First-principles data

PBEsol on HSE06 geometries gives a magnesium–silicon defect pair (Mg(In)–Si(In)) in bixbyite In2O3 in Ia-3 (q = +1, S = 1/2, 6-fold and 6-fold coordinated In sites with mean O–In distances of 2.18 and 2.19 Å, approximate C1 symmetry) (remark: a lower, rearranged state exists) a total spin-up minus spin-down population of the In atoms of -0.01 electrons, a total spin-up minus spin-down population of the Mg atoms of 0.00 electrons, a total spin-up minus spin-down population of the O atoms of 1.02 electrons and a total spin-up minus spin-down population of the Si atoms of 0.00 electrons.